r2SCAN predicts that LaZn2Al4 (space group Cmmm) has an imaginary part of the interband dielectric function at 0.5 eV of 93, an imaginary part of the interband dielectric function at 0.75 eV of 62, an imaginary part of the interband dielectric function at 1 eV of 51, an imaginary part of the interband dielectric function at 1.25 eV of 49, an imaginary part of the interband dielectric function at 1.5 eV of 46 and an imaginary part of the interband dielectric function at 2 eV of 30.
r2SCAN+rVV10 gives triclinic C₆H₂₂N₄OS₃Sn (space group P1̄) a N 2p PDOS per atom integrated over occupied states of 3.8, a DOS-weighted average of E − E_VBM over occupied N 2p states of -6.30 eV, a H 1s PDOS per atom integrated over occupied states of 0.6, a DOS-weighted average of E − E_VBM over occupied H 1s states of -6.19 eV, a Sn 5s PDOS per atom integrated over occupied states of 1.2 and a DOS-weighted average of E − E_VBM over occupied Sn 5s states of -7.74 eV.